Calculated properties

* Mg₂Pd₃As₂ (0 1 0) (C2/m, No. 12), 9.2 Å thick layer: hybrid DFT (HSE06) DOS within ~0.2 eV of E_F 0.326 states/eV per atom
* Ag₆ZnGa₅ (0 1 0) (C2/m, No. 12), 8.7 Å thick layer: DFT (LDA) DOS within ~0.2 eV of E_F 0.355 states/eV per atom
* Ti₅CN₄ (1 1 0) (I4/mmm, No. 139), 6.3 Å thick layer: hybrid DFT (HSE06) DOS within ~0.2 eV of E_F 0.254 states/eV per atom
* ScTi₂Sb (1 1 0) (Cmcm, No. 63), 7.8 Å thick layer: DFT (r2SCAN) DOS within ~0.2 eV of E_F 1.129 states/eV per atom